Computed values

Formula  Space group  Functional  Remark  Result
CaMgAg  Cmcm, No. 63  DFT-r2SCAN  -  interband ε2 (0.5 eV) 78; interband ε2 (0.75 eV) 43; interband ε2 (1 eV) 27; interband ε2 (1.25 eV) 20; interband ε2 (1.5 eV) 16; interband ε2 (2 eV) 7.9
NaPt₃O₄  Pm-3n, No. 223  DFT-r2SCAN  -  field gradient Vzz (Na) 0.00 ×10²¹ V/m²; field gradient Vzz (O) -16.5 ×10²¹ V/m²; field gradient's asymmetry (O) 0.00; quadrupole coupling size (O) 10.2 MHz; highest NQR line (O) 3.06 MHz
SrAlSn3  C2/m  DFT-r2SCAN  -  unscreened plasma energy of free electrons 4.49 eV; least unscreened plasma energy over polarisations 2.28 eV; lowest plasmon 12.35 eV; plasmonic quality −ε1/ε2 at 633 nm 0.18; sunlight absorbed by an opaque piece 34 %; daylight through a 10 nm film 19 %
Ca₂ZrRuO₆  P2₁/c, No. 14  DFT-r2SCAN  -  quadrupole coupling size (Zr) 8.32 MHz; highest NQR line (Zr) 2.24 MHz; field gradient Vzz (Ru) 16.8 ×10²¹ V/m²; field gradient's asymmetry (Ru) 0.36; quadrupole coupling size (Ru) 187 MHz; highest NQR line (Ru) 54.7 MHz
HoMn2O5  Pbam  DFT-HSE06  4f levels left out  calculated band gap 3.07 eV
ordered Ba₀.₅Sr₀.₅Cl₂  R-3m, No. 166  r2SCAN+rVV10  -  hole mass (in the ab plane) 1.4 m_e; hole mass (along c) 1.5 m_e
Ba₄BiInO₈  Cmmm, No. 65  DFT-r2SCAN  -  hole mass (along a) 1.7 m_e; hole mass (along c) 1.7 m_e; hole mass (along b) 8.1 m_e
SrAg₂Sn₂  I4/mmm, No. 139  DFT-r2SCAN  -  reflectance (450 nm) 46 %; reflectance (550 nm) 62 %; reflectance (633 nm) 76 %; reflectance (650 nm) 77 %
Cu12GeSi3  P4/mmm  DFT-r2SCAN  -  shear modulus 61.7 GPa; Young's modulus 164 GPa; Poisson ratio 0.33; density 8.07 g/cm³; hydrostatic bulk modulus 158 GPa; universal anisotropy index 0.41
TaAu3Po4  P-43m  r2SCAN+rVV10  -  nearest neighbours (Au–Po) 2.77 Å; nearest neighbours (Ta–Po) 2.84 Å
Pd₉AgAl₂  P4/mmm, No. 123  DFT-r2SCAN  -  interband ε2 (3 eV) 9.9; interband ε2 (5 eV) 5.4
NaLiCoCl₄  C2, No. 5  r2SCAN+U+rVV10  -  mean Bader basin volume (Na) 8.9 Å³; mean Bader basin volume (Li) 3.8 Å³; mean Bader basin volume (Co) 12.3 Å³; mean Bader basin volume (Cl) 32.3 Å³
Ba₂Mg₂Pd  C2/c, No. 15  DFT-r2SCAN  -  colour CIELAB (L*) 79; colour CIELAB (a*) -1; colour CIELAB (b*) 6; colour CIELAB (C*) 6
BaLaGa  P4/nmm, No. 129  DFT-r2SCAN  -  volume 36.8 Å³ per atom
Dy2OS2  Pnma  DFT-r2SCAN  -  electron density of states mass 0.62 m_e; effective density of conduction states at 300 K 1.2e+19 per cm³; distance to the next conduction band 0.05 eV; hole mass 1.5 m_e; hole density of states mass 1.6 m_e; effective density of valence states at 300 K 5.3e+19 per cm³
Ba8PdGa2  C2/m  r2SCAN+rVV10  -  states at the Fermi level per eV per atom of its element (Ba 5d) 0.54; states at the Fermi level per eV per atom of its element (Pd 4d) 0.027; states at the Fermi level per eV per atom of its element (Ga 4s) 0.026; states at the Fermi level per eV per atom of its element (Ga 4p) 0.64